DFT results

We ran r²SCAN+rVV10, for the best-conducting or the mean polarisation on Cu₂Au₂Sn₅ [R3m] and found that its lowest plasmon energy (best-conducting or mean polarization) is 13.82 eV.

When Au₃Cd [P6₃/mmc] is calculated with DFT-r2SCAN, the E_hull (compound itself excluded from the hull) is -8 meV/atom and the electronic DOS g(E_F) is 0.25 per eV per atom.

When Pt₃PbP [P4mm] is calculated with linear response in PBEsol, the electron-phonon coupling constant λ is 0.98.

We ran DFT-r2SCAN on Ca₂AsBr [R-3m] and found that its calculated Kane energy at the minimum direct band gap is 1.68 eV and its calculated optical absorption edge minus bandgap is 0.32 eV.

We ran DFT-r2SCAN on BaPd₂Sn [P6₃/mmc] and found that its cell volume per atom is 26.0 Å^3/atom.

When Ni3Sn-type ZrNi₃ is calculated with DFT-r2SCAN, the magnetic moment is 0.00 μ_B/atom.

When Sb5Te4 [P-3m1] is calculated with DFT-r2SCAN, the cell volume per atom is 32.8 Å^3/atom.

When PdRhO₂ delafossite is calculated with DFT-r2SCAN, the r2SCAN resistivity of a square wire of width 8 nm at room temperature is 15.6 μΩ-cm.